DFT results

At the r2SCAN+rVV10 level, Rb7H5S in Cmcm shows a mean electron effective mass of 1.80 electron masses.

According to r2SCAN+rVV10, Mg3(TeO3)2Cl2 in C2/m has a mean electron effective mass of 0.89 electron masses.